DFT results

Task: estimate the r2SCAN meta-GGA result for F6 Ga1 Li1 Zn1 (P42nm).
Answer: nearest neighbours (Ga–F) 1.90 Å, nearest neighbours (Li–F) 2.01 Å and nearest neighbours (Zn–F) 2.01 Å

Q: What does r2SCAN+rVV10 give for K3CuAu2Cl9 (P-3m1)?
A: The nearest neighbours (Cu–Cl) is 2.39 Å, the nearest neighbours (Au–Cl) is 2.50 Å and the nearest neighbours (K–Cl) is 3.43 Å.

Q: What does r2SCAN meta-GGA give for Au1 Sr3 Zn3 (C2/m)?
A: The nearest neighbours (Zn–Zn) is 2.55 Å, the nearest neighbours (Au–Zn) is 2.64 Å, the nearest neighbours (Sr–Zn) is 3.23 Å and the nearest neighbours (Sr–Au) is 3.28 Å.

Q: What does r2SCAN+rVV10 give for Br2 Cl1 Pr1 (P21/m)?
A: The nearest neighbours (Pr–Cl) is 2.91 Å and the nearest neighbours (Pr–Br) is 3.06 Å.